optB88-vdW//rev-vdW-DF2 run on NH2* on Rh(211) at an EtCp precoverage of 1.7 nm⁻², 1.78 nm² cell (remark: the same calculation in rev-vdW-DF2 missed its lab check on clean surfaces; the clean surface's cell may differ in width) finished: change in adsorption energy from the clean surface (positive if weaker) = 0.09 eV